DFT results

According to r2SCAN, rhombohedral MoTeO6 (R-3, rhombohedral) has a heat of formation of -1.45 eV/atom.

According to PBE, orthorhombic NbRh (Pmma, orthorhombic) has a heat of formation of -0.42 eV/atom.

At the r2SCAN level, rhombohedral FeBe3Al2 (R-3m, rhombohedral) shows a heat of formation of -0.20 eV/atom.

At the HSE06+D3 level, tetragonal LaBi2O4I (P4/mmm, tetragonal) shows a heat of formation of -1.98 eV/atom.